{"compound": "IrTi5", "space_group": "Cmmm, #65", "method": "r²SCAN", "electronic DOS in a window of about ±0.2 eV centered on the Fermi energy [states/eV per atom]": 1.229}
{"compound": "HgNaKF6", "space_group": "P312, #149", "method": "r²SCAN", "V/N [Å³/atom]": 17.9}
{"compound": "LaRb3Br6", "space_group": "C2/m, #12", "method": "PBEsol", "formation enthalpy [eV atom⁻¹]": -1.98}
{"compound": "Si2CGe", "space_group": "Fmm2, #42", "system": "-1.6% [001] uniaxial strain", "method": "r²SCAN", "lattice parameter along the a axis [Å]": 3.503, "cell length b [Å]": 8.892, "unit cell dimension c [Å]": 8.332, "calculated density [g/cm³]": 3.604, "mean distance to the closest neighbouring atom [Å]": 1.953, "shortest Si–neighbor distance in the first coordination shell [Å]": 1.921}